First-principles data

TaHfV2N4 [Pmm2] | MACE-MPA-0 (machine-learned potential) | bulk modulus 301 GPa
rutile GeO2 [P42/mnm], uniaxial [110] strain of +1.6% | DFT-PBEsol | computed smallest direct gap 1.527 eV [expt.: unstrained GeO2 (rutile, P42/mnm): band gap 4.68 eV]
ZnSiSb2 [I-42d] | DFT-PBEsol | computed band gap 0.5 eV
ordered Sn2.5Si1.5C [R3m] | optB88-vdW | density of states within about 0.2 eV of the Fermi level 0.312 states/eV per atom
LiLu2RuO6 [P21/c], -2.4% strain along [010], no Poisson relaxation | HISS | largest spin moment on one atom 1.913 μB | energy relative to the unstrained cell 5.743 meV/atom | uniaxial stress, positive in tension -7.156 GPa
Au3Al [P-6m2] | DFT (LDA) | volume 16 Å³ per atom
Nb4AlC2As [P-6m2] | DFT (r2SCAN) | resistivity at 300 K 27 μΩ cm
Rb2GeAs2 [Ibam] | AM05 | mean electron effective mass 0.17 electron masses
ScInTeS5 [P1] | DFT (r2SCAN) | lowest optical phonon at the zone centre (negative if imaginary) 49.45 cm⁻¹ | mean electronic relative permittivity 5.867 | long-wavelength refractive index (mean over directions) 2.422
Pb2MgSnS4 [Pmm2] | PET-MAD-S 1.6 (machine-learned potential) | formation energy -0.8 eV per atom
Mg2Cd2Zn2Se5S [C2] | hybrid DFT (HSE06) | computed smallest direct gap 2.378 eV
SrZnO2 [R-3m], -2.4% biaxial strain parallel to (0001) | PBEsol+D3(BJ) | energy relative to the unstrained cell 6.569 meV/atom | mean in-plane stress, positive in tension -2.409 GPa
NbCd2 [P6/mmm] | DFT (r2SCAN) | formation energy 0.3 eV per atom
half-Heusler TiCoSb [F-43m] | sX-LDA | computed band gap 0.5 eV
NbW3RuC5 [P3m1] | DFT (r2SCAN) | formation energy -0.1 eV per atom
Sn4Ge7Si [P3m1] | DFT-PBEsol | density of states within about 0.4 eV of the Fermi level 0.174 states/eV per atom